Task: estimate the r2SCAN+rVV10 result for L-SbOF.
Answer: 2p orbital population per F atom (occupied states) 5.6 and VBM-referenced center of mass of the occupied F 2p partial DOS -4.47 eV

Q: What does r2SCAN+rVV10 give for La6Sb3As2Te in C2/m?
A: The elastic stiffness constant C44 is 64.5 GPa, the elastic stiffness constant C55 is 30.0 GPa, the elastic stiffness constant C66 is 26.5 GPa, the elastic stiffness constant C15 is 17.7 GPa, the elastic stiffness constant C25 is -9.4 GPa and the elastic stiffness constant C35 is -7.7 GPa.

Q: What does DFT (r2SCAN) give for Sc10Ga3Ge3 in P-62m?
A: The ρλ product along the least favorable axis is 70.7 ×10⁻¹⁶ Ω m² and the transport spin polarisation is 1 %.

Q: What does DFT (r2SCAN) give for eta-carbide-type Ti3Cu3O?
A: The λ at the reflectance dip is 390 nm and the minimum reflectance of the dip is 47 %.

Q: What does r2SCAN+rVV10 give for Tl2CdBr2Cl2 in Ama2, No. 40?
A: The formation energy per atom is -1.13 eV per atom.

Task: estimate the DFT (r2SCAN) result for Fr2GeTe3O12 in R-3m, No. 166.
Answer: conduction-band effective mass parallel to the ab plane 0.27 mₑ and c-axis electron effective mass 0.25 mₑ

Q: What does r2SCAN+rVV10 shifted to the HSE06 gap give for C34H28Cl4Cu2N2O8 in P-1?
A: The static refractive index n(0) is 1.67, the electronic part of the relative permittivity (ε_el) is 2.79, the real refractive index (589 nm) is 1.69, the long-wavelength Δn is 0.139, the birefringence value (Δn) at λ = 589 nm is 0.145 and the V-number is 41.

Q: What does DFT (r2SCAN) give for CoRh2Al4 in P4/mmm?
A: The formation energy per atom is -0.80 eV per atom.

Q: What does r2SCAN+U+rVV10 give for Tl3CaMn2Cl9 in P-3m1, No. 164?
A: The magnetization M is 0.00 Bohr magnetons per atom.

Task: estimate the DFT (r2SCAN) result for CuGa3 in Immm, No. 71.
Answer: real part of the dielectric constant at a wavelength of 633 nm -19 and Im(ε) at 633 nm 38

Task: estimate the DFT (r2SCAN) result for GeSiO4 in I-4, No. 82.
Answer: B_0 28 GPa

Q: What does DFT (r2SCAN) give for HfZr2N in Cmc21, No. 36?
A: The CIELAB lightness L* is 79, the a* value is -2, the b* is 4 and the C* (CIELAB color) is 5.

Q: What does r2SCAN+U shifted to the HSE06 gap give for Cs2Ni(NO3)4 in P-1, No. 2?
A: The refractive index at 589 nm for light polarized at 26° to a is 1.56, the refractive index at 589 nm nearly normal to the ac plane is 1.65 and the refractive index (589 nm, 36° from c) is 1.65.

Q: What does DFT (r2SCAN) give for HfZr2 in Pnma?
A: The average volume per atom is 23.1 Å³ per atom.

Q: What does r2SCAN+rVV10 give for Cs4Sc6CCl13 in I41/amd, No. 141?
A: The average Bader volume of Cs is 34.3 Å^3, the average Bader volume of Sc is 11.0 Å^3, the average Bader volume of C is 18.8 Å^3 and the average Bader volume of Cl is 28.4 Å^3.

Q: What does r2SCAN+rVV10 give for SrThAs2 in R-3m?
A: The energy spacing of the two uppermost valence bands is 0.00 eV.